First-principles data

Mn2FeAl3 (P4/mmm) by r2SCAN → bulk modulus K 119 GPa